Simulation summary

compound, symmetry, system, functional, theoretical min. direct gap [eV]
orthorhombic LuGa2Al4P7, Imm2, at 1 GPa, LAK, 1.899